First-principles data

Nb2C (P-3m1) by r2SCAN meta-GGA -> ε1 at 633 nm 5.3, ε2 at 633 nm 24
Y2Mg3Co2 (Cmmm) by r2SCAN meta-GGA -> slope of ln(magnetic moment) vs. ln(volume) 0.87, bulk modulus of elasticity 50.9 GPa
CaAuAl (Pnma) by r2SCAN meta-GGA -> ε1 at 633 nm -3.6, ε2 at 633 nm 12
orthorhombic FeCa3Cl8 (C222, #21) by r2SCAN+U+rVV10 -> formation energy -2.31 eV per atom